Calculated properties

Formula; Symmetry; System; Theory; Remark; Result
hcp Pt; -; -; DFT-PBEsol; without LO-TO splitting; highest-frequency Γ mode without LO–TO splitting 181 1/cm
Ge3Hg4S4Sn; P3m1; on the lattice of Hg4SnPb3S4; AM05; -; theoretical bandgap 0.9 eV
Hf3S8Zr; P2/m; -; DFT-r2SCAN; doubtful: two programs disagree under PBEsol; "a 6.246 Å; c lattice constant 11.57 Å"
CaMg2H6; P4/mmm; -; PBE0; -; mean atomic volume 12 A^3/atom